Computed values

Q: What does r²SCAN with semicore states give for an O atom (bonded to 1 In and 2 Ga at 1.86 to 2.15 Å) in amorphous InGaZnO4 of low density (4.75 g/cm³) (defect-free, quenched sample 1) (remark: such values missed their lab check; a learned potential made the glass)?
A: The ¹⁷O C_Q is 4.43 MHz.